Simulation summary

At the r2SCAN level, the (010) face of AlGaS₂Se (No. 8) (thickness t = 11.2 Å) shows an ionization potential of 6.3 eV.
According to r2SCAN, the (010) face of disodium peroxide (NaO) (No. 71) (thickness t = 4.8 Å) has an ionization potential of 3.8 eV.
At the HISS level, a freestanding sheet of AlInS₃ (No. 36) (1-layer slab) shows an ionization potential of 8.0 eV.
According to HSE06, the (100) surface of Na2PdSe2 (Cmc21) (3.7 Å film) has an ionization potential of 4.6 eV.
At the HSE06 level, the (001) surface of Mo4AlS8 (I-4m2) (14.5 Å film) shows an ionization potential of 5.6 eV.
According to PBEsol, the (010) surface of PbSnSTe (Cm) (8.6 Å film) has an ionization potential of 4.6 eV.
At the r²SCAN+rVV10 level, a freestanding sheet of SrGe₂P₂ (No. 166) (1-layer slab) shows an ionization potential of 4.9 eV.
According to LDA, a freestanding sheet of SnMgSi₂O₆ (No. 146) (1-layer slab) (remark: doubtful) has an ionization potential of 4.8 eV.
According to PBEsol, the (001) surface of FeSeS (P213) (8.3 Å film) has an ionization potential of 4.9 eV.
At the TM level, the (010) face of AlGa₂B₂As₅ (No. 8) (thickness t = 3.7 Å) shows an ionization potential of 5.5 eV.
According to AM05, the (010) surface of Y4N2Te3 (C2/m) (6.1 Å film) has an ionization potential of 3.6 eV.
At the HISS+SOC level, the (112̄0) face of Cu₂BaSe₂ (No. 164) (thickness t = 10.4 Å) shows an ionization potential of 4.2 eV.
At the HSE06 level, the (010) surface of Ca2CrNbO6 (P21/c) (11.0 Å film) (remark: not the ground state) shows an ionization potential of 5.9 eV.
At the LDA level, the (100) face of Ag₂TeI₄ (No. 87) (thickness t = 8.0 Å) shows an ionization potential of 6.1 eV.
At the r²SCAN+rVV10 level, the (010) face of iron(II) diphosphate (Fe₂P₂O₇) (No. 12) (thickness t = 4.0 Å) shows an ionization potential of 4.7 eV.
At the MVS level, the (110) face of half-Heusler RuVSb (thickness t = 8.4 Å) shows an ionization potential of 4.4 eV.
At the HISS+SOC level, a freestanding sheet of molybdenum(IV) telluride (MoTe₂) (No. 187) (1-layer slab) shows an ionization potential of 5.1 eV. Experiment gives MoTe2 (P63/mmc) an ionisation energy of 4.9 eV ((0001) face, photoemission).
According to r2SCAN, the (100) face of KRb₄F₅ (No. 139) (thickness t = 7.9 Å) has an ionization potential of 5.7 eV.
At the LDA level, the (11-20) surface of Ga4AlAs4Sb (R3m) (4.1 Å film) shows an ionization potential of 5.4 eV.
According to HSE06, the (100) face of AuCs₂Br₇ (No. 139) (thickness t = 8.0 Å) has an ionization potential of 7.1 eV.
According to LDA, the (100) surface of Cs2HgClBr3 (Immm) (13.6 Å film) has an ionization potential of 5.5 eV.
At the TM level, a (010)-oriented slab of YLuO₄ (~7 Å thick, indexed on the ordered crystal's axes, outermost Lu replaced by La) shows an ionization potential of 3.9 eV.
At the r2SCAN level, the (100) face of ZnMg₂N₂ (No. 12) (thickness t = 18.5 Å) shows an ionization potential of 4.5 eV.
According to PBEsol, the (101) face of Ga₂Sr₃O₆ (No. 139) (thickness t = 3.8 Å) has an ionization potential of 5.2 eV.
At the PBEsol level, the (100) face of AlZnNO (No. 29) (thickness t = 8.2 Å) shows an ionization potential of 5.7 eV.
According to PBEsol+D3(BJ), the (11-20) surface of Cd3Zn2S2Se3 (R3m) (4.1 Å film) has an ionization potential of 6.0 eV.
According to LDA, a freestanding sheet of ZrTl₂Br₆ (No. 148) (2 ML) has an ionization potential of 6.9 eV.
According to r²SCAN+rVV10, the (11-20) surface of PdPbF6 (R-3m) (11.0 Å film) has an ionization potential of 8.7 eV.
According to BLYP+D3(BJ), the (112̄0) face of AlGa₂InP₄ (No. 156) (thickness t = 9.8 Å) has an ionization potential of 5.0 eV.
According to PBEsol+D3(BJ), the (100) face of Al₄PAs₂Sb (No. 121) (thickness t = 5.7 Å) has an ionization potential of 5.5 eV.
At the r2SCAN level, the (010) surface of LiSeAsS (Cm) (7.9 Å film) shows an ionization potential of 5.6 eV.
According to LDA, a freestanding sheet of stannic sulfide (SnS₂) has an ionization potential of 6.9 eV.